Computed values

Formula & Symmetry & Case & Functional & Remark & Total energy with respect to the P3m1 configuration with 20% unlike-atom pairs [meV atom⁻¹] \\
\hline
WTiSi2C4 & P3m1 & P3m1-type order, 10% pairs of dissimilar atoms & DFT-LDA & doubtful: it includes the strain energy of another functional's geometry & -4.269 \\
Mg2CdZnS4 & P3m1 & P3m1-type order, 40% pairs of dissimilar atoms & SCAN+rVV10 & doubtful: it includes the strain energy of another functional's geometry & 1.060 \\